Simulation summary

HSE06@PBE predicts that a thin (001)-oriented layer of HfO2 (hafnium oxide) (about 8 Å thick) has an electron affinity (EA) of 1.7 eV.
DFT (LDA) gives a nanosheet of r-boron nitride (5 layers) (remark: doubtful) an electron affinity (EA) of 1.8 eV. Experimentally, BN (cubic, F-43m) has an electron affinity of -0.3 eV.
r2SCAN+D3(BJ) predicts that a sheet of Bi6TeS5Se3 (remark: doubtful) has an electron affinity (EA) of 5.0 eV.
DFT (r2SCAN) predicts that the (11-20) face of ordered Mg0.5Cd0.5Te [No. 156] (6.9 Å film) has an electron affinity (EA) of 3.3 eV.